Simulation summary

* (001) epsilon-bismuth sesquioxide surface, film thickness 5.6 Å: PBEsol CBM depth below vacuum 4.96 eV
* Ge1 Pb1 (space group P3m1), Ag_Pb (site 1 of 3), 1 out of 12: PBEsol density of states within about 0.4 eV of the Fermi energy 0.416 states/eV per atom